First-principles data

r²SCAN-D4//ωB97X-D3(BJ) run on gas-phase dissociative electron attachment e⁻ + Ta(NtBu)H3 → TaH3⁻ + NtBu (remark: not checked against measurements) finished: thermochemical threshold energy at 0 K = 5.52 eV
r²SCAN run on cubic Ru1 Si1 (Pm-3m), interstitial C atom, most favorable position, C surrounded by 2 Si and 4 Ru atoms, supplied by CH4 decomposition with H2 evolution (remark: not checked against measurements) finished: solution energy (without zero-point energy) = 4.88 eV, solution energy (with zero-point energy) = 4.34 eV
r²SCAN run on amorphous InGaZnO4 (a-InGaZnO4), Zn atom (neighbours O at 1.92, 1.98, 1.99 and 2.03 Å; H at 1.71 Å; nearest metal Zn at 2.92 Å; 1.71 Å from the defect) at interstitial H (charge 0; as H on metal; nearest metals Zn at 1.7 Å, In at 2.2 Å, Ga at 2.7 Å, Ga at 3.1 Å and Ga at 3.2 Å) (remark: a learned potential made the glass; the structure isn't a minimum in HSE06; this form is never the stable one in HSE06) finished: net s spin on the atom (in its PAW sphere) = -0.015 electrons, net p spin on the atom (in its PAW sphere) = -0.002 electrons, net d spin on the atom (in its PAW sphere) = 0.103 electrons
binary-encounter-Bethe (BEB) theory on Hartree-Fock orbitals with an ωB97M-V threshold run on gaseous SiHFBr, name: bromofluorosilyl radical (remark: not checked against measurements) finished: total electron-impact ionization cross section at 70 eV = 7.87 Å², total electron-impact ionization cross section at 100 eV = 7.57 Å², total electron-impact ionization cross section at 200 eV = 5.94 Å², total electron-impact ionization cross section at 500 eV = 3.47 Å², total electron-impact ionization cross section at 1000 eV = 2.10 Å²
HSE run on triclinic Ge4 S1 Se3 (P-1), As on the S site, atomically ordered alloy (remark: not checked against measurements) finished: highest stable charge = 0.00 e, lowest stable charge = -1 e
ωB97M-V//ωB97X-D3(BJ) run on gaseous MoBr(CO)2, name: bromodicarbonylmolybdenum (remark: a ground state's spin is unsure) finished: change in the cation's energy on relaxing from the neutral's geometry = -0.66 eV, change in the anion's energy on relaxing from the neutral's geometry = -0.35 eV
RPBE-D3//r²SCAN+rVV10 run on SF6 on a free-standing graphene monolayer, molecularly adsorbed at 0.77 per nm² (remark: not checked against measurements) finished: adsorption energy (negative if bound) = -0.18 eV
HISS run on beta-Si3N4, interstitial Au atom, total magnetic moment 1 μB for q = -2 and 0 μB for q = -3 (remark: one charge is never the lowest (negative U); such values missed their lab check) finished: emission width at 0 K (hole capture at charge -3) = 0.64 eV
PBEsol + defect scattering theory run on rhombohedral Ca1 Si2 (R-3m), vacancy on the Si sublattice, Si site, Wyckoff 6c, nearest neighbor Si, d_NN = 2.38 Å (remark: not checked against measurements) finished: residual resistivity in the dilute limit (averaged over directions) = 66.5 μΩ cm per at.%
PBE0-D3(BJ)//ωB97X-D3(BJ) run on the gas-phase dissociative electron attachment e⁻ + SH(NEt2) → SH + NEt2⁻ (remark: not checked against measurements) finished: thermochemical threshold energy at 0 K = 1.83 eV
scalar-relativistic r²SCAN run on an isolated pair of neutral N and Pt atoms, lowest electronic state found finished: energy of the next electron configuration found above the lowest (0.35 Å apart) = 0.54 eV, energy of the next electron configuration found above the lowest (0.45 Å apart) = 0.50 eV, energy of the next electron configuration found above the lowest (0.6 Å apart) = 0.25 eV, energy of the next electron configuration found above the lowest (1.5 Å apart) = 0.98 eV
HISS run on a Ge dangling bond (backed by two Si and one Ge) with added H near the interface of SiO2 on relaxed Si0.75Ge0.25(001), 1.4 Å into the Si0.75Ge0.25 from interface 1 (remark: one site in one model; a lower structure may be missing; the same calculation in HSE06 missed its lab check) finished: passivation reaction energy (negative if exothermic) exchanging atoms with H2 molecules (Fermi level at mid-gap of Si0.75Ge0.25) = -0.87 eV
LAK on r²SCAN geometries run on a-InGaO (In:Ga = 2:1), In atom (bonded to 7 O at 2.06 to 2.44 Å), melt-quench model no. 2, without defects (remark: such values missed their lab check, which had only other elements; a learned potential made the glass) finished: quadrupole coupling C_Q of ¹¹⁵In = -275 MHz
r²SCAN+rVV10 run on freestanding polar orthorhombic (Pmn2_1) HfO2 (011) slab with 3 cation layers, orientation given for a 3.4 × 5.1 × 3.8 Å bulk cell, uncapped, face labels follow the film's initial, as-cut polarization (remark: not checked against measurements; the film left that phase as it relaxed, and what it became depends on the search) finished: effective coordination number in cation layer 1 (counted from the polarization's positive face) = 5.8, effective coordination number in cation layer 2 (counted from the polarization's positive face) = 6.8, effective coordination number in cation layer 3 (counted from the polarization's positive face) = 5.8
r²SCAN with HSE06 band edges run on B4 ZnO, C on the O site (remark: an unsure finite-size correction; the host's gap may be too narrow) finished: transition level above valence band (+4/+3) = 0.42 eV, transition level below conduction band (+4/+3) = 2.12 eV, transition level above valence band (+3/+1) = 1.13 eV, transition level below conduction band (+3/+1) = 1.41 eV
r²SCAN run on F_O defect in a-In-Ga-Zn-O with a cation ratio of In:Ga:Zn = 3:2:1, O site, original bond lengths 2.00 Å (Ga) and 2.15, 2.17, 2.23 Å (In) (remark: a learned potential made the glass; not checked against measurements; one site in one model; includes a lasting rearrangement of the glass) finished: transition level below conduction band (+1/-1) = -0.84 eV
ωB97M-V/SMD//B3LYP-D4 run on aqueous Si-N acid hydrolysis of SiF3-NHSiH3 (SiN cluster model) with H3O⁺, plus 3 explicit H2O, etchant conc. 1 M, proceeding associatively (remark: this method missed its lab check; a structure keeps a stray imaginary mode; probably too high, as the hydronium must stay beside the bond) finished: electronic energy of the second intermediate relative to the separated reactants (adduct) = -69.9 kJ/mol
rev-vdW-DF2 run on RhCl adsorbed on the Rh(211) surface precovered with 7.5 × 10^14 O atoms/cm², in-plane cell area 1.07 nm² (remark: the layer rearranges into a higher form than its reference, and a lower one may exist) finished: shortest bond from adsorbate Rh to surface Rh = 2.56 Å, shortest bond from adsorbate Cl to surface Rh = 2.42 Å, Rh-Cl bond length within the adsorbate = 2.32 Å
harmonic transition-state theory on optB88-vdW//rev-vdW-DF2 run on reaction RuCp2* → Ru(Cp)* + (Cp)* on Ru(0001) precovered with 7.5 NH per nm², in-plane cell area 1.59 nm² (remark: the same calculation in rev-vdW-DF2 missed its lab check on clean surfaces' barriers; the barrier may be too high, as the path starts above the reactants' lowest state; DFT didn't follow the whole path; may be too fast, as any rise to the separated fragments isn't counted) finished: log10 of the forward rate constant in s⁻¹ (200 °C) = -6.6, log10 of the forward rate constant in s⁻¹ (300 °C) = -3.3, log10 of the forward rate constant in s⁻¹ (400 °C) = -0.9, log10 of the reaction probability per collision from the gas (300 °C, if the layer doesn't block it) = -11.5
r²SCAN+rVV10 run on non-crystalline SiO2, reaction Si-O + H2S → Si-SH + H-O of one molecule with one Si-O bond, reacted configuration for one typical 1.61 Å bond, starting first shell of attacked Si: 4 O, of departing O: 2 Si, starting angle at O 158° (remark: a learned potential made the glass) finished: distance from the attacked Si to the leaving O = 3.32 Å, distance from the attacked Si to the molecule's S = 2.13 Å, distance from the molecule's S to the transferred H = 2.27 Å, distance from the leaving O to the transferred H = 0.97 Å
r²SCAN run on c-In2O3, vacancy on the In sublattice paired with N on the O site, charge +4, C1 symmetry, local vibrational mode: the 4th highest of 6 found about its light atoms (remark: its lab check passed, but had no case like this; further local modes may be missing) finished: harmonic wavenumber = 765 cm-1, harmonic wavenumber (¹⁵N in place of ¹⁴N at the defect's N) = 746 cm-1
r²SCAN run on Al1 N1 (P6_3mc), ordered alloy with Cd on 1 of 8 Al sites, wurtzite-type, uncharged Al7CdN8 cell in space group P3m1, [0001] tensile loading with all other stresses relaxed to zero finished: transverse strain (along [2-1-10], at 13.8% tensile strain) = -1.9 %
r²SCAN run on amorphous In-Zn oxide (In:Zn = 1:3), In atom (with a share of the trapped electrons; neighbours O at 2.08, 2.12, 2.22 and 2.33 Å; nearest metal In at 2.79 Å; 2.96 Å from the defect) at interstitial H (charge -1; as a hydroxyl; nearest metals Zn at 2.4 Å, Zn at 2.5 Å, Zn at 2.6 Å, Zn at 2.6 Å and Zn at 2.7 Å) (remark: a learned potential made the glass; it may ionize in a larger cell; metals trap two of the electrons, and in HSE06 such forms are almost never as stable as charge +1) finished: gain of s electrons in the atom's sphere (relative to the same atom without the defect) = 0.10
r²SCAN+rVV10 run on amorphous SiO2 (OH/Si = 1/6, modeled as Si36O75H6), reaction Si-O + NH3 → Si-NH2 + H-O of one molecule with one Si-O bond, minimum over the sampled bonds of this type (remark: barely checked against measurements; the glass is a bond-switching model; probably about 0.2 eV too low, to judge by coupled cluster on molecules) finished: transition-state energy (relative to the free gas and the empty glass) = 0.24 eV